Calculated properties

When a nanosheet of PtTe₂ is calculated with HSE06@PBE, the ionization potential (IP) is 5.00 eV. We ran HSEsol on a sheet of SnO (+4.8% uniaxial strain along a shortest lattice vector) and found that its ionization potential (IP) is 6.00 eV. We ran MS2 on a nanosheet of InSbTe₃ (remark: doubtful) and found that its ionization potential (IP) is 5.33 eV. We ran HSE03 on a nanosheet of WSe₂ (+1% in-plane biaxial strain) and found that its ionization potential (IP) is 5.46 eV. We ran HSE06 on a sheet of WSeTe (remark: doubtful) and found that its ionization potential (IP) is 5.65 eV. We ran PBE on a nanosheet of MoTe₂ and found that its ionization potential (IP) is 4.90 eV. When a sheet of MnP2GeS6 (on the lattice of MnP2GeSe6) is calculated with PBE, the ionization potential (IP) is 5.81 eV. We ran PBEsol on a nanosheet of In₂GaSe₂S (uniaxial ε = -0.75% along the shortest lattice translation) and found that its ionization potential (IP) is 5.98 eV. We ran PBE on a nanosheet of Ga₃As₃H₂ (same cell size and shape as Ga₃P₃H₂) (remark: doubtful) and found that its ionization potential (IP) is 3.17 eV. We ran HSE06@PBE on a nanosheet of ordered MoSe₁.₇₅S₀.₂₅ (+2% in-plane biaxial strain) (remark: doubtful) and found that its ionization potential (IP) is 5.46 eV. When a sheet of InCl3 is calculated with PBE0@PBE, the ionization potential (IP) is 9.57 eV. We ran PBE on a nanosheet of ordered GeS₀.₅Se₀.₅ (-1.2% in-plane biaxial strain) and found that its ionization potential (IP) is 4.49 eV. We ran LDA on a nanosheet of ordered Hf₀.₅Zr₀.₅Se₂ (uniaxial ε = -1.5% along the shortest lattice translation) and found that its ionization potential (IP) is 5.57 eV. We ran PBEsol on a sheet of NiIBr (+4% biaxial strain in its plane) (remark: doubtful) and found that its ionization potential (IP) is 5.28 eV. We ran r²SCAN on a nanosheet of BSb (+1% in-plane biaxial strain) and found that its ionization potential (IP) is 4.71 eV. We ran HSE06 on a nanosheet of SnS (uniaxial ε = +0.8% along the shortest lattice translation) and found that its ionization potential (IP) is 4.77 eV.